First-principles data

- Mn4LiCo7Si4 (Fd-3m), far pair: SevenNet-0 (machine-learned potential) binding energy E$_{b}$ of the defect pair (negative for attraction) -0.204 eV
- Gd2Nb2PO7 (P1), far pair: PBEsol+U (remark: doubtful: it includes the strain energy of another functional's geometry) binding energy E$_{b}$ of the defect pair (negative for attraction) -1.862 eV
- N$_{7}$PTi$_{5}$Zr$_{3}$ (P1), near configuration: r2SCAN (remark: doubtful: the reference from which the result counts may be unsound) binding energy E$_{b}$ of the defect pair (negative for attraction) -0.569 eV
- AgB$_{2}$Cu$_{4}$Pd$_{11}$ (Pm), near configuration: HSE06 (remark: doubtful: it includes the strain energy of another functional's geometry) binding energy E$_{b}$ of the defect pair (negative for attraction) -0.050 eV
- FeMg$_{2}$Se$_{4}$Te$_{4}$Zn$_{5}$ (Cm), near configuration: SevenNet-l3i5 (machine-learned potential) (remark: doubtful: the cells may differ in a second way, such as a distortion that only some of them made, so their differences needn't come from the stated change) binding energy E$_{b}$ of the defect pair (negative for attraction) -0.017 eV
- Au$_{2}$Sb$_{5}$Se$_{6}$Si (P1), middle impurity pair: PBEsol (remark: doubtful: the reference from which the result counts may be unsound) binding energy E$_{b}$ of the defect pair (negative for attraction) 0.059 eV
- Cd$_{4}$P$_{7}$Te (P1), middle impurity pair: rev-vdW-DF2 (remark: doubtful: it includes the strain energy of another functional's geometry) binding energy E$_{b}$ of the defect pair (negative for attraction) -0.703 eV
- PS$_{9}$Te$_{2}$Zr$_{6}$, two-dimensional crystal, near configuration: PBEsol (remark: doubtful) binding energy E$_{b}$ of the defect pair (negative for attraction) -0.509 eV
- CdPd8Te6 (P1), far pair: PET-OMat-S (machine-learned potential) binding energy E$_{b}$ of the defect pair (negative for attraction) -0.002 eV
- CoSi$_{31}$ (P1), middle impurity pair: r2SCAN (remark: doubtful: a label or description may not fit the structure that was computed) binding energy E$_{b}$ of the defect pair (negative for attraction) 0.236 eV
- Hg$_{11}$LiSe$_{6}$Te$_{6}$ (P1), distant pair: r2SCAN (remark: doubtful: the reference from which the result counts may be unsound) binding energy E$_{b}$ of the defect pair (negative for attraction) 0.427 eV
- As$_{4}$HgIn$_{7}$P$_{4}$ (P1), middle impurity pair: MACE-MPA-0+D3(BJ) (machine-learned potential) (remark: doubtful: the cell, or its vacuum, may be too small for this result) binding energy E$_{b}$ of the defect pair (negative for attraction) 0.244 eV